Computed values

According to r2SCAN meta-GGA, SrCuF6 (space group P-1) has a magnetic moment of 0.00 Bohr magnetons per atom.

According to r2SCAN+rVV10, Ba2SrCu (space group Cmcm) has a magnetic moment of 0.07 Bohr magnetons per atom.

According to r2SCAN meta-GGA, V2NiIr9 (space group P4/mmm, no. 123) has a magnetic moment of 0.00 Bohr magnetons per atom.

According to r2SCAN+U+rVV10, PbMgCrCl6 (space group Cc, no. 9) has a magnetic moment of 0.44 Bohr magnetons per atom.

According to r2SCAN meta-GGA, Ti2IrAu (space group P4/mmm, no. 123) has a magnetic moment of 0.00 Bohr magnetons per atom.

At the r2SCAN+rVV10 level, C13H9Fe2NO6S (space group P-1, no. 2) shows a magnetic moment of 0.00 Bohr magnetons per atom.

According to r2SCAN+U, Ca2CoZrO6 (space group P21/c) has a magnetic moment of 0.00 Bohr magnetons per atom.

According to r2SCAN+rVV10, KPdPuSe3 (space group Cmcm, no. 63) has a magnetic moment of 0.00 Bohr magnetons per atom.

At the r2SCAN meta-GGA level, CaNi4Zn (space group F-43m, no. 216) shows a magnetic moment of 0.25 Bohr magnetons per atom.

According to r2SCAN meta-GGA, Ti2CoRhBi2 (space group Pm, no. 6) has a magnetic moment of 0.00 Bohr magnetons per atom.

At the r2SCAN meta-GGA level, NpRhIr2B2 (space group Cmmm, no. 65) shows a magnetic moment of 0.64 Bohr magnetons per atom.

According to r2SCAN meta-GGA, Eu2MnH6 (space group Fm-3m, no. 225) has a magnetic moment of 0.00 Bohr magnetons per atom.